Simulation summary

Compound  Case  Functional  Remark  Result
AlCl3 on clean IrO2(110)  associative (non-dissociative) adsorption at 0.83 nm⁻²  r2SCAN+rVV10  partly dissociated, with a bond stretched by over 18%; the thin slab distorts  net Bader charge on the adsorbate 0.61 e; work function change on adsorption 0.55 eV
Co(tmeda)(CH3)Cl adsorbed on Co(0001)  tmeda: tetramethylethylenediamine  rev-vdW-DF2  some starts fell apart, so it may be short-lived  net Bader charge on the adsorbate 0.02 e; work function change on adsorption (one adsorbate per 1.33 nm²) -1.83 eV; highest harmonic wavenumber of the adsorbate 3058 cm-1